First-principles data

With HISS+SOC, we obtain for the Ir2CuAl4(0001) surface (R-3m, #166) (film 13.3 angstroms in thickness) a calculated bandgap of 0.0 eV.

With HSE06, we obtain for pyrochlore Lu2Ge2O7 (Fd-3m, #227) a calculated bandgap of 5.2 eV.